Within rev-vdW-DF2, SiH$_2$I adsorbed on Si-terminated PtSi(011) (axes b < a < c) precovered with 5.1 F per nm² (1.58 nm² of surface per periodic cell) is found to have a shortest Si–Pt bond length between adsorbate and surface of 2.41 Å, a shortest I–Pt bond length between adsorbate and surface of 3.05 Å, a Si-H bond length of the adsorbed species of 1.49 Å and a Si-I bond length of the adsorbed species of 2.60 Å.